θ-Al₂O₃, aluminum vacancy defect, charge -1, spin 1, on the Al site with 4 O at a mean 1.77 Å, about C2h symmetry, nucleus: Al with 4 O at 1.75 to 1.80 Å, 4.33 Å from the atom with the most spin, mean of 4 alike by PBEsol on HSE06 geometries → ²⁷Al quadrupolar coupling constant 5.49 MHz, net spin within the atom's Voronoi cell 0.001 electrons
the aqueous cleavage of the Si-N bond of Si(OH)3-NH2 (a cluster model of silicon nitride) by H2SO4, 3 further explicit waters, etchant at 1 mol/L, its parts already together, associative path by PBE0-D3(BJ)/SMD//B3LYP-D4 (remark: this method missed its lab check) → relative Gibbs energy of the pre-reactive complex (25 °C, separated reactants as zero) -25.8 kJ/mol, Gibbs energy of the addition intermediate at 25 °C measured from the isolated reactants -37.0 kJ/mol, G(TS2) − ΣG(isolated reactants) for Si–N bond breaking with 2 H transfers at 25 °C -7.2 kJ/mol, product-complex free energy at 25 °C, referenced to the free reactants -82.1 kJ/mol
gaseous Sb(OH), name: hydroxoantimony by ωB97M-V without VV10//ωB97X-D3(BJ) (remark: not checked against measurements) → α_iso (static, electronic) 7.19 Å³
KNbO₃ with the perovskite structure, sp. gr. R3m, zero applied stress, pseudo-cubic basis with c ≥ b ≥ a by r2SCAN+rVV10 (remark: this method missed its lab check; the cell is polar, so this may be a frozen ferroelectric's response; one mode may be slightly unstable) → ω_soft (E ∥ a) 210 cm^-1, soft TO mode frequency for E ∥ b 210 cm^-1, ω_soft (E ∥ c) 210 cm^-1, relative contribution of the soft mode to the lattice dielectric constant along a 0.73, fractional soft-mode contribution to ε_ion along b 0.17, soft-mode share of the c-axis lattice permittivity 0.17
breakup of the free negative ion WF₂Cl₃⁻ into WF₂Cl₂⁻ and Cl fragments by ωB97M-V//ωB97X-D3(BJ) (remark: not checked against measurements) → 0 K dissociation energy 3.86 eV
diamond cubic Si, zinc-vacancy complex, total magnetic moment 1 μB for q = -1 and 2 μB for q = -2, metastable configuration at q = -2 by HISS (remark: it has rearranged away from the named sites; the spin is unsure; such values missed their lab check) → E(q = -1, Req of q = -2) − E(q = -1, Req of q = -1) 0.11 eV, E(q = -2, Req of q = -1) − E(q = -2, Req of q = -2) 0.22 eV
aqueous-phase reaction between H₂O₂ and SiH(OH)(GeH₃)₂ forming H₂O and Si(OH)₂(GeH₃)₂, undissociated solutes at 1 mol L⁻¹ in pure water, no explicit solvent molecules by r2SCAN-D4/SMD//B3LYP-D4 (remark: checked against only a few measurements) → ΔG at 25 °C -428.4 kJ/mol
aqueous-phase reaction between Br₂ and InCl₂(SbH₂)(H₂O) forming SbH₂Br and InBrCl₂(H₂O), undissociated solutes at 1 mol L⁻¹ in pure water, no explicit solvent molecules by ωB97M-V/C-PCM//B3LYP-D4 (remark: checked against only a few measurements) → ΔG at 25 °C -205.5 kJ/mol
α-AuSe [No. 12], r2SCAN-optimized geometry with lattice parameters b < c < a by PBEsol (remark: without dispersion, so weakly bound layers or chains may lie too far apart) → average Fermi velocity 5.04 ×10⁵ m/s
amorphous In-Ga-Zn oxide (In:Ga:Zn = 2:2:1), Ga atom (bonded to 4 O at 1.79 to 1.87 Å), defect-free, quenched sample 4 by LAK on r2SCAN geometries (remark: such values missed their lab check; a learned potential made the glass; the sign means little, as η is near 1) → ⁷¹Ga quadrupolar coupling constant C_Q 17.0 MHz
CoAl [Pm-3m], interstitial Cl, most stable site, Cl next to 4 Co and 2 Al by r²SCAN (remark: run without spin, though r2SCAN would give the crystal moments) → QTAIM atomic charge q(Cl) -1.23 e, chlorine atomic volume V from Bader partitioning 14.0 Å³
reaction Co(iPr-amd)* → Co(CH3CH(CH3)NC(CH2)NCH(CH3)CH3)* + H* on Si-terminated CoSi2(111), iPr-amd: N,N'-diisopropylacetamidinate by rev-vdW-DF2 (remark: this method missed its lab check) → forward barrier Ea,fwd, referenced to the adsorbed reactant 1.62 eV
Pt(111) with 0.9 Cl per nm² on its terrace, etch step *PtCl3 + *Cl → PtCl4(g) (the Pt is an adatom, and takes Cl from the terrace), 1.07 nm² cell by r2SCAN+rVV10 (remark: not checked against measurements; its electronic state is in doubt) → surface reaction energy before product desorption 0.07 eV, energy of reaction forming the adsorbed product, lowest-energy structure found 0.01 eV
monoclinic HfO2 [P21/c], interstitial B, charge -1 by r²SCAN → net Bader charge of one oxygen atom located 1.4 Å from the centre of the defect -1.51 e, Hf Bader charge averaged over 2 atoms located 2.3 Å from the center of the defect 2.46 e, net Bader charge of one oxygen atom located 2.3 Å from the centre of the defect -1.27 e, net Bader charge of one hafnium atom located 2.4 Å from the centre of the defect 2.56 e, Bader charge of one O atom 2.7 Å from the defect center (lower value of the 2 types at that distance) -1.35 e, O QTAIM charge (single atom, 2.7 Å from the defect centre, higher-valued of 2 site types there) -1.29 e
Al + Sc system (two neutral atoms in free space), lowest-energy state found, separate α and β spatial orbitals by scalar-relativistic r2SCAN → number of excess majority-spin electrons at a distance of 0.15 Å 2, number of excess majority-spin electrons at a distance of 0.2 Å 2, number of excess majority-spin electrons at a distance of 0.25 Å 2, number of excess majority-spin electrons at a distance of 0.3 Å 2, number of excess majority-spin electrons at a distance of 0.35 Å 0.00, number of excess majority-spin electrons at a distance of 0.4 Å 0.00
wurtzite GaN doped with 16.7% Y on the cation sites, (0001) epitaxial film, biaxial strain of +1%, alloy modelled by one Ga₄₀Y₈N₄₈ SQS, spatially uniform P reversal passing through hexagonal BN-like layers by r2SCAN+rVV10 (remark: not checked against measurements) → ferroelectric switching energy barrier 402.8 meV per formula unit, end-point energy difference of the switching path (final minus initial) at fixed dopant arrangement 2.0 meV per formula unit